{"formula": "SnBa₂Te₅", "sg": "Pnma", "case": "(010) face, terminated by half a layer of SnTe over Te", "xc": "r2SCAN+rVV10", "surface energy γ [J/m²]": 0.7}
{"formula": "SbOF3", "sg": "P-1", "case": "(100) surface, ending in F over F and F", "xc": "r2SCAN+rVV10", "surface energy γ [J/m²]": 0.1}
{"formula": "Sn₇Mn₅", "sg": "I4mm", "case": "(110) face, terminated by half a layer of Sn over Sn", "xc": "r2SCAN", "surface energy γ [J/m²]": 0.8}
{"formula": "HoAgPb", "sg": "P63mc", "case": "(10-10) surface, ending in half a plane of Ho over AgPb", "xc": "r2SCAN", "surface energy γ [J/m²]": 1.2}
{"formula": "Fe₃Hf₂Sc", "sg": "P4/mmm", "case": "(101) face, terminated by HfFe over ScFe", "xc": "r2SCAN", "surface energy γ [J/m²]": 2.8}
{"formula": "CuBiLa₂S₅", "sg": "Pnma", "case": "(001) face, terminated by Cu over S", "xc": "r2SCAN", "surface energy γ [J/m²]": 0.7}
{"formula": "V5Ge3", "sg": "P63/mcm", "case": "(10-11) surface, ending in half a plane of V over Ge, V, VGe, V, Ge, 2 V and Ge", "xc": "r2SCAN", "surface energy γ [J/m²]": 1.9}
{"formula": "ilmenite-type zinc metastannate", "sg": "R-3", "case": "(0001) face, terminated by Zn over 3 O", "xc": "r2SCAN", "surface energy γ [J/m²]": 0.6}